DFT results

compound & case & theory & Si–Ga nearest-neighbour bond length for charge -2 [Å] \\
\hline
CuAu-ordered GaAlAs$_{2}$ & Si interstitial, an ordered alloy & hybrid DFT (HSE06) & 2.28 \\